Calculated properties

LDA gives Cu4Bi3SbS8 [Pm] (remark: doubtful: it includes the strain energy of another functional's geometry) an alloy formation enthalpy from the Pnma parent compounds CuBiS₂ and CuSbS₂ of 1.035 meV per atom.